Calculations on Y2SiSe (I4_1/amd) with PBEsol yield a formation energy from the elements of -1.39 eV per atom.

Calculations on a (110) slab of Nb2CN (Cmc2_1) (4.1 Å slab) with HSE12s yield a calculated E_g of 0.00 eV.

With r2SCAN+D3(BJ), we obtain for a 2D sheet of gallium(III) sulfide (Cmc2_1) (layer count 1) a CBM depth below vacuum of 4.56 eV.

With r2SCAN, we obtain for a (110) slab of Ca4Au5In (P4/mmm) (10.1 Å slab) a work function φ of 3.03 eV.